Calculations on the (Mg(Ti)–H(i)) defect complex in anatase TiO2 (charge 0, spin 1/2, about Cs symmetry, nucleus: O with 2 Ti at 2.06 Å and 1 Mg at 2.18 Å, with the most spin) with PBEsol on HSE06 geometries (remark: this charge is never the stable one) yield an isotropic ¹⁷O hyperfine coupling a of -26.6 MHz, an axial ¹⁷O hyperfine coupling b (A∥ = a + 2b) of -103 MHz, a quadrupole coupling eQVzz/h of ¹⁷O of -11.1 MHz and a net spin on the atom (in its Voronoi cell) of 0.711 electrons.
With DFT (PBEsol), we obtain for the band of the O-H stretch of OH bonded to Si (one mode per cell) at the reacting site before the step O-SiMe3* + AlMe2(OiPr) → O-AlMe(OiPr)* + SiMe4 (earlier: SiMe3(NMe2) binds at O-H and loses NMe2 as HNMe2) on α-cristobalite SiO2(101) with 4.9 single silanols per nm² (1.6 nm² cell) (remark: not checked against measurements) an infrared intensity (per cell, field normal to the surface) of 30 km/mol.
Calculations on a Ga atom (bonded to 4 O; 3.38 Å from the defect) at interstitial H (charge +1; as a hydroxyl; nearest metals In at 2.4 Å, In at 2.4 Å, In at 3.0 Å, Ga at 3.1 Å and Ga at 3.1 Å) in amorphous In-Ga oxide (In:Ga = 2:1) with LAK on r2SCAN geometries (remark: such values missed their lab check; a learned potential made the glass) yield a quadrupole coupling C_Q of ⁷¹Ga of 15.3 MHz.
With HSE06 hybrid DFT, we obtain for vanadium substituting for aluminum in ordered Sc0.125Al0.875N in Cm, No. 8 (ordered compound, not a random alloy, Wyckoff site 2a, 4 × N at d_avg = 1.91 Å) a distance from the V atom to its nearest neighbour, N (charge +2) of 1.78 Å, a displacement of the V atom from the lattice site (charge +2) of 0.01 Å, a distance from the V atom to its nearest neighbour, N (charge +1) of 1.85 Å, a displacement of the V atom from the lattice site (charge +1) of 0.06 Å, a distance from the V atom to its nearest neighbour, N (charge 0) of 1.93 Å and a displacement of the V atom from the lattice site (charge 0) of 0.10 Å.